{"formula": "a-In–Ga–Zn–O with cation ratio In:Ga:Zn = 2:3:1", "case": "Ga atom (bonded to 5 O; 2.61 Å from the defect) at an O vacancy (charge +2; the missing O was bonded to 1 In, 1 Ga and 1 Zn; nearest metals Zn at 2.3 Å, In at 2.4 Å, Ga at 2.6 Å, In at 3.0 Å and In at 3.2 Å)", "xc": "LAK on r2SCAN geometries", "remark": "such values missed their lab check; a learned potential made the glass; includes a lasting rearrangement of the glass", "C_Q(⁷¹Ga) [MHz]": -15.9}
{"formula": "cubic Ta", "sg": "Im-3m", "case": "Zn at an interstitial site", "xc": "RPBE on r2SCAN geometries", "remark": "not checked against measurements", "solution energy of Zn relative to bulk Zn [eV]": 3.86}